Calculated properties

DFT (r2SCAN) predicts that the Fe-Ir-Ga compound FeIr4Ga3 in P4/mmm, no. 123 has a mean Bader charge (Fe) of 0.89 e, a mean Bader charge (Ir) of -0.88 e and a mean Bader charge (Ga) of 0.88 e.
DFT (r2SCAN) predicts that the U-Au-Sn compound UAu2Sn in I4/mmm, no. 139 has a mean Bader charge (U) of 1.69 e, a mean Bader charge (Au) of -0.94 e and a mean Bader charge (Sn) of 0.20 e.
DFT (r2SCAN) predicts that the Ta-Mn-Fe-Co compound TaMnFeCo in F-43m, no. 216 has a mean Bader charge (Ta) of 1.01 e, a mean Bader charge (Mn) of 0.36 e, a mean Bader charge (Fe) of -0.63 e and a mean Bader charge (Co) of -0.74 e.
DFT (r2SCAN) predicts that the nickel bismuth antimonide NiBiSb in Pmn21, no. 31 has a mean Bader charge (Ni) of -0.28 e, a mean Bader charge (Bi) of 0.21 e and a mean Bader charge (Sb) of 0.07 e.